Simulation summary

According to ωB97M-V//r²SCAN+rVV10, the etch step (*Br)3(*O)2(*OH)2La → the surface without it + LaBr3(g) (LaBr3 leaving; once the site has reacted with 3 HBr) on pristine hexagonal La2O3(0001) (surface area of 1.20 nm² per cell) (remark: not checked against measurements; other bonds change too) has a reaction energy including product desorption of 5.25 eV.
At the hybrid DFT (HSE06) level, Ca on Ga's site next to S on N's site in wurtzite GaN (P63mc) (in its lowest form at each charge) (remark: not checked against measurements) shows a lowest principal value of the force dipole tensor at defect charge q = 0 (positive when it dilates the crystal) of 20.5 eV, an intermediate principal elastic dipole component, charge 0 (sign convention: positive = expansive) of 31.4 eV and a P_1 in the 0 charge state (elastic dipole principal values ordered P_1 ≥ P_2 ≥ P_3, positive for dilatation of the crystal) of 31.4 eV.
At the HSE06-D3(BJ)//r²SCAN+rVV10 level, the ligand transfer F* + BCl3 → Cl* + BFCl2, which hands Cl to a top Cd atom (originally bonded to 7 F) on (111) CdF2 surface (surface area of 1.50 nm² per cell) (remark: not checked against measurements) shows an E_ads before reaction (negative = bound) of -1.58 eV, a ΔE (separated reactants → separated products) of -1.45 eV, an energy of the adsorbed products relative to the separated reactants, before desorption of -1.73 eV and a desorption energy (E_des) of the gas-phase product of 0.28 eV.
According to transition-state theory on HSE06-D3(BJ)//r²SCAN+rVV10, the reaction O-SiH2Me* + H2O → O-SiHMe(OH)* + H2 (co-reactant's ligand exchange; following O-H* + SiH3Me → O-SiH2Me* + H2; the grafted Si is bonded to one O of the surface) on α-cristobalite SiO2(101) with 4.9 single silanols per nm² (1.63 nm² cell) (remark: r2SCAN+rVV10 missed its lab check on barriers) has a log10 of the rate constant (s⁻¹) for reaction from the adsorbed state at 300 °C of -0.7 and a log10 of the rate constant (s⁻¹) for reaction from the adsorbed state at 400 °C of 0.8.